Computed values

Crystal, Symmetry, System, Theory, Remark, Result
HfZrBiSb, -, "(11-20) film, about 10 Å thick", HSE03, -, electronic DOS in a window of about ±0.2 eV centered on the Fermi energy 0.541 states/eV per atom
SnAu2F8, "P-1, no. 2", "sheet, 1-layer-thick film", r2SCAN+D3(BJ), doubtful, electron effective mass m* 2.57 m₀